ferroelectric LiNbO₃, palladium-for-niobium substitution / r2SCAN (remark: the spin is unsure) / m_loc(Pd), q = -4, PAW-sphere projection: 0.79 Bohr magnetons